First-principles data

When CoCuAuNi2 (P4mm) (+1.6% biaxial strain in the (001) plane) is calculated with DFT (LDA), the magnetic moment is 0.49 μB per atom.

When monoclinic Te6TiVZr (Cm, #8) (under biaxial strain of +0.8% in the (001) plane) is calculated with MS-PBEl, the magnetic moment is 0.20 μB per atom.

We ran DFT-HSE06 on monoclinic CoCrLi2O4 (C2/m, #12) and found that its magnetic moment is 0.00 μB per atom.

When monoclinic MnO8Ta3 (Cm, #8) (using the V3MnO8 cell parameters) is calculated with DFT-PBEsol, the magnetic moment is 0.31 μB per atom.

When cubic BCo6Ta2 (Fm-3m, #225) (ferromagnetic configuration) is calculated with DFT (LDA) (remark: doubtful: differences from other cells or methods may come from unequal k-meshes, smearings or other settings), the magnetic moment is 0.00 μB per atom.

We ran vdW-DF2 on orthorhombic Ag6MnPt2 (Immm, #71) (ferromagnetic configuration) and found that its magnetic moment is 0.49 μB per atom.

When L12 FePd3 (ferromagnetic configuration) is calculated with DFT (LDA), the magnetic moment is 1.06 μB per atom. In experiments on FePd3 (Cu3Au type, Pm-3m), the saturation moment per atom is 1.06 μB (300 K).

We ran DFT-r2SCAN on Mo3Co3Cu (R3m) (at 4 GPa) and found that its magnetic moment is 0.66 μB per atom.

When UPdAs2 (P4/nmm) is calculated with MS-B86bl, the magnetic moment is 0.32 μB per atom.

When Li2ReI6 (P-31m) is calculated with PBEsol+SOC (remark: not the ground state), the magnetic moment is 0.31 μB per atom.

When cubic CoLiSnTi (F-43m, #216) (using the LiTiRhSn cell parameters) is calculated with DFT (LDA), the magnetic moment is 0.00 μB per atom.

When tetragonal FeNi4Pd3 (I4/mmm, #139) is calculated with optB88-vdW, the magnetic moment is 0.78 μB per atom.

When tetragonal Al2BaMn2 (I4/mmm, #139) (using the BaMn2Sn2 cell parameters) is calculated with HSE12, the magnetic moment is 0.00 μB per atom.

When monoclinic C14H20CuF12N2O2 (P2/c, #13) (under 1.5 GPa pressure) is calculated with PBEsol+D3, the magnetic moment is 0.02 μB per atom.

We ran DFT-PBEsol on trigonal CuF6LiV (P312, #149) and found that its magnetic moment is 0.11 μB per atom.

We ran HSE06+D3(BJ) on monoclinic C26H12Br4FeO2S12 (C2/c, #15) (under biaxial strain of +2% in the (001) plane) and found that its magnetic moment is 0.07 μB per atom.

We ran DFT (LDA) on TiCuAl (Imma) and found that its magnetic moment is 0.23 μB per atom.

When hexagonal Fe3GaGe2 (P6/mmm, #191) is calculated with DFT-r2SCAN, the magnetic moment is 1.00 μB per atom.

We ran DFT-HSE06 on antiperovskite Co3FeN (+2.4% [110] uniaxial strain, lateral dimensions fixed) and found that its magnetic moment is 1.60 μB per atom.

We ran DFT-HSE06 on tetragonal Ba2Cl2Fe2OSe2 (I4/mmm, #139) and found that its magnetic moment is 0.89 μB per atom.

We ran WC on orthorhombic FeGaIn (Pmmm, #47) (ferromagnetic configuration) and found that its magnetic moment is 0.24 μB per atom.

When tetragonal CoIrSc2 (I41/amd, #141) is calculated with optPBE-vdW, the magnetic moment is 0.06 μB per atom.

We ran DFT-PBEsol on natrochalcite-type Cu2H3O10RbS2 (using the KH3Cu2S2O10 cell parameters) and found that its magnetic moment is 0.11 μB per atom.

We ran TASK on trigonal Ir2O6Sr (P-31m, #162) and found that its magnetic moment is 0.23 μB per atom.

When hexagonal Fe2LaPb (P63/mmc, #194) is calculated with DFT-HSE06, the magnetic moment is 1.19 μB per atom.

We ran PBEsol+SOC on cubic PuZn2 (Fd-3m, #227) and found that its magnetic moment is 1.65 μB per atom.

We ran OFR2 on tetragonal CoMnZn2 (I4/mmm, #139) (under 3 GPa pressure) and found that its magnetic moment is 1.18 μB per atom.

When trigonal AlNiRu (P3m1, #156) is calculated with DFT (LDA), the magnetic moment is 0.00 μB per atom.

We ran DFT-PBEsol on monoclinic Ca2O6RhZn (C2/m, #12) (under 10 GPa pressure) (remark: doubtful: two programs disagree under PBEsol) and found that its magnetic moment is 0.24 μB per atom.

We ran CAM-B3LYP on tetragonal CrF6Hf (I4/mmm, #139) (under 6 GPa pressure) and found that its magnetic moment is 0.50 μB per atom.

We ran DFT-PBEsol on Au3Ni4 (C2/m) (spins ferromagnetic) and found that its magnetic moment is 0.22 μB per atom.

When cubic FeNbO6Sr2 (Fm-3m, #225) is calculated with WC, the magnetic moment is 0.15 μB per atom.